First-principles data

- Y4ScS4 (I4/m), (101) surface, 9.1 Å film: r²SCAN density of states within about 0.2 eV of the Fermi level 0.640 states/eV per atom
- PdPtGe (P4/nmm), (100) surface, 3.8 Å film: MS-B86bl (remark: doubtful) density of states within about 0.2 eV of the Fermi level 0.406 states/eV per atom
- In2Pd4SnSbBi2 (Cm): LDA (remark: doubtful: it includes the strain energy of another functional's geometry) energy of formation -0.4 eV/atom
- CuSe2 (P63/mmc), (0001) surface, 9.7 Å film: LDA (remark: doubtful: it includes the strain energy of another functional's geometry) surface energy 0.8 J/m2
- InGa3As2P2 (Pmm2): GGA-PBEsol volume 23 Å³/atom
- BeZnTe2 (Pna21), (010) surface, 16.5 Å film: HSE surface energy 0.3 J/m2
- Sc3O (P63/mcm), neutral O vacancy, 24-atom cell: r²SCAN density of states within about 0.4 eV of the Fermi level 1.119 states/eV per atom
- Pt3NiCuAl3 (R3), Pt_{Ni}^0 center, 32-atom cell, from the pure elements: HSE (remark: doubtful: it includes the strain energy of another functional's geometry) defect formation energy -1.0 eV
- TiNbGaC (P63mc), Ti_{Nb}^0 center, 32-atom cell, from the pure elements: HSE (remark: doubtful: it includes the strain energy of another functional's geometry) defect formation energy -0.3 eV
- NbCu2 (Immm): GGA-PBEsol (remark: doubtful: it relaxed to a cell whose proportions differ from the given one's by over 8%) volume 14 Å³/atom
- AuPO4 (C2/c), Pt_{Au} center, 1 in 6: AK13 computed gap between filled and empty levels 0.441 eV
- WTiSn2S8 (C2/m): r2SCAN+SOC density of states within about 0.4 eV of the Fermi level 0.387 states/eV per atom
- NiAu2Zn (P4mm), (110) surface, 8.1 Å film: GGA-PBEsol work function 5.0 eV
- Cr2AlC (R-3m), Ga_{Al} center, 1 in 7: GGA-PBEsol density of states within about 0.4 eV of the Fermi level 0.866 states/eV per atom, net spin moment of the cell 9.287 μB, largest spin moment on one atom 0.628 μB
- SrCo2Ga2, (100) thin film, about 10 Å thick, with Sn for the outermost Ga: LDA net moment 0.1 μB/atom
- RaAg2SiSe4 (I222): r²SCAN lattice constant a 6.946 Å, lattice constant b 7.449 Å, lattice constant c 8.494 Å, density 5.937 g/cm³, mean distance to the nearest neighbour 2.506 Å, shortest distance between two atoms 2.285 Å
- InAl2GaP3Sb (Pm): r²SCAN energy of formation -0.4 eV/atom
- Ca2Ir3Si (R-3m), Ni_{Si} center, 1 in 4: r²SCAN lattice constant a 5.458 Å, lattice constant c 11.96 Å, mean distance from the doped site to its 6 nearest neighbours 2.597 Å, change in volume per atom -0.309 %
- Mg3In (P63/mmc): SCAN+rVV10 (remark: doubtful: it includes the strain energy of another functional's geometry) energy of formation -0.2 eV/atom
- β-CeZnPO, V_{P}^0 center, 32-atom cell, from the pure elements: MACE-MPA-0 (machine-learned potential) defect formation energy 2.4 eV
- ZnHfO3 (R3c): HSE hole mass (harmonic mean over directions) 2.526 m_e
- A15 Ta3Sn, Si_{Sn} center, 1 in 8: r²SCAN density of states within about 0.4 eV of the Fermi level 0.885 states/eV per atom
- RuCo3CuAl3 (P4mm), neutral Al vacancy (next to 5 Al, 5 Co and 4 Ru), 32-atom cell: SOGGA density of states within about 0.4 eV of the Fermi level 0.821 states/eV per atom, spin polarisation near the Fermi level -37.35 %, net spin moment of the cell 12.87 μB, largest spin moment on one atom 1.696 μB
- GaBNP (C2/m): SevenNet-l3i5+D3(BJ) (machine-learned potential) volume 13 Å³/atom